{"compound": "uncovered Ru(0001) vs. AlN(0001) with fractional coverages of 0.75 for NH2 and 0.25 for NH3 on the outermost Al sites", "system": "initial uptake of bis(ethylcyclopentadienyl)ruthenium after the inhibitor aniline (100 Pa; a layer with a one-molecule gap in each cell wherever it stays), P_prec = 10 Pa", "method": "transition-state theory on r²SCAN+rVV10 (no better than guessing on published processes)", "remark": "this method missed its lab check on sticking probabilities; first steps on ideal surfaces, not a film's selectivity; this approach missed its lab check on selectivity; uptake on AlN may be too low; uptake on Ru(0001) may be too high", "log10 of the uptake selectivity for Ru(0001) over AlN (ratio of rates) at 150 °C": 36.6, "log10 of the uptake selectivity for Ru(0001) over AlN (ratio of rates) at 250 °C": 30.5, "log10 of the uptake selectivity for Ru(0001) over AlN (ratio of rates) at 350 °C": 26.3}